Computed values

At the r²SCAN level, an interstitial nitrogen atom (Nᵢ) in HfZrO₄ (No. 4) (chemically ordered alloy) shows a distance from the N atom to its nearest neighbour, O (charge +2) of 1.32 Å.